Formula & System & Method & Remark & Broken backbonds per supercell \\
\hline
4H polytype SiC(11-20), adsorbed F coverage 22.4 nm⁻² on the initially clean surface & 1.07 nm² cell & r2SCAN+rVV10 & a rebuilt layer, which a real surface needn't reach & 18 \\
initially bare GaN(10-10), after adsorbing 2.0 HBr per nm² & 0.99 nm² cell & r2SCAN+rVV10 & - & 0 \\